First-principles data

transition-state theory on optB88-vdW//r²SCAN+rVV10 gives (cyclopentadienyl)trimethoxohafnium adsorbed on methylated amorphous SiO2 (a model of SiOCH), with 2.8 Si-CH3 and 1.4 OH per nm² (1.45 nm² cell) (remark: not checked against measurements; one patch of a glass that a learned potential made; the slab may have a lower form) an Arrhenius E_des for intact molecular desorption at 250 °C of 1.10 eV, a 150 °C rate constant for desorption as the intact molecule, as log10(k/s⁻¹) of 8.6, a 250 °C rate constant for desorption as the intact molecule, as log10(k/s⁻¹) of 11.1 and a 350 °C rate constant for desorption as the intact molecule, as log10(k/s⁻¹) of 12.8.

transition-state theory on HSE06-D3(BJ)//r²SCAN+rVV10 gives tetrakis(dimethylamido)titanium adsorbed on a full inhibitor layer of acetic acid (bound by AcOH + NH2* → C2H3O2* + NH3; 4.3 per nm²) on a-Si₃N₄ surface bearing 4.3 NH₂ groups and 4.3 NH groups per nm² (A = 1.16 nm² per cell) (remark: not checked against measurements; one patch of a glass that a learned potential made; the slab has a lower form; with estimated vibrations) an Arrhenius E_des for intact molecular desorption at 250 °C of 0.72 eV, a 150 °C rate constant for desorption as the intact molecule, as log10(k/s⁻¹) of 10.2, a 250 °C rate constant for desorption as the intact molecule, as log10(k/s⁻¹) of 11.9 and a 350 °C rate constant for desorption as the intact molecule, as log10(k/s⁻¹) of 13.0.